Simulation summary

* In3Ga2P5 in C2: HSE06@PBE calculated smallest direct gap 1.714 eV
* CaTlTeI in R3m, neutral Ca vacancy, 28-atom cell: rVV10 (remark: doubtful: the moment doesn't fit the electron count, so bands are partly filled on this k-mesh) calculated widest gap near the Fermi level 1.880 eV, calculated gap between filled and empty levels 0.000 eV